[LAK] cubic Sb2Sn2O7 (Fd-3m, cubic) (remark: doubtful: it includes the strain energy of another functional's geometry): heat of formation = -1.59 eV per atom
[DFT (PBEsol)] trigonal TaNb2Ru9 (P-3m1, trigonal): heat of formation = -0.14 eV per atom
[PET-OMat-S (machine-learned potential)] hexagonal Pt3Pd3Si2Ge (P-6, hexagonal): heat of formation = -0.65 eV per atom
[DFT (r2SCAN)] cubic Cs2BrCl (Fm-3m, cubic): heat of formation = -2.17 eV per atom
[PBE+D3(BJ)] monoclinic MoTe2, two-dimensional crystal, thickness 1 layer: heat of formation = -0.12 eV per atom
[DFT (PBEsol)] trigonal InAl2 (P-3m1, trigonal): heat of formation = 0.14 eV per atom
[SevenNet-l3i5 (machine-learned potential)] hexagonal RbScO2 (P63/mmc, hexagonal): heat of formation = -2.67 eV per atom
[DFT (LDA)] tetragonal Ag2NiSn (P4/nmm, tetragonal) (remark: doubtful: it includes the strain energy of another functional's geometry): heat of formation = -0.05 eV per atom
[DFT (PBEsol)] tetragonal V2CN (P4/mmm, tetragonal) (remark: doubtful: it includes the strain energy of another functional's geometry): heat of formation = -0.87 eV per atom
[MACE-MPA-0 (machine-learned potential)] Sr2TiRuO6 (I4/m): heat of formation = -2.62 eV per atom
[DFT (PBE)] trigonal Pb2GeSi3C6 (P31m, trigonal): heat of formation = 0.58 eV per atom
[DFT (PBEsol)] monoclinic GeSn5N8 (Pm, monoclinic) (remark: doubtful): heat of formation = 0.19 eV per atom